First-principles data

Compound, Space group, Case, Method, Result
Mo, "Im-3m, No. 229", "pair of carbon and hydrogen interstitials, supercell of 108 sites, d(C–H) = 2.05 Å, 3 host neighbors in common, CN(C–Mo) = 6, CN(H–Mo) = 4", r2SCAN meta-GGA, relaxation volume change ΔV_rel on pairing -0.2 Å³; largest displacement among the host lattice atoms 0.39 angstrom; net Bader charge of carbon -1.45 e; minimum C-Mo distance 1.95 angstrom; net Bader charge of hydrogen -0.47 e; minimum H-Mo distance 1.75 angstrom
NiSi, Pnma, "C-C pair (C off-centre on a vacant Ni site), MnP type structure, 96-site supercell, 2.78 Å apart, on lattice sites 2.65 Å apart, sharing no host neighbours, one C beside 3 Si and 1 Ni, one C beside 4 Si", r2SCAN meta-GGA, "relaxation volume change ΔV_rel on pairing 1.3 Å³; largest displacement among the host lattice atoms 0.72 angstrom; net Bader charge of carbon, the lower of its 2 different values -2.62 e; q_Bader(C), higher of 2 distinct values -2.33 e; d_min(C–Si), lower of 2 distinct values 1.83 angstrom; nearest-neighbor C–Si distance (larger of 2 distinct values) 1.85 angstrom"
Ir, "Fm-3m, No. 225", "complex of substitutional Al_Ir with off-centre F_Ir, separated by 4.41 Å, their lattice sites by 4.72 Å, 1 host atom adjacent to both, 3 Ir around F, 108-site supercell", r2SCAN meta-GGA, relaxation volume change ΔV_rel on pairing 0.2 Å³; largest displacement among the host lattice atoms 0.11 angstrom; net Bader charge of aluminum 2.24 e; minimum Al-Ir distance 2.64 angstrom; off-centre shift of aluminum relative to its lattice site 0.02 angstrom; net Bader charge of fluorine -0.65 e
Ru, P63/mmc, "N-S pair (interstitial N and S on Ru's site), 96-site supercell, 3.66 Å apart, sharing no host neighbours, N beside 6 Ru", r2SCAN meta-GGA, relaxation volume change ΔV_rel on pairing 0.3 Å³; largest displacement among the host lattice atoms 0.16 angstrom; net Bader charge of nitrogen -1.10 e; minimum N-Ru distance 1.98 angstrom; net Bader charge of sulfur -0.52 e; minimum S-Ru distance 2.30 angstrom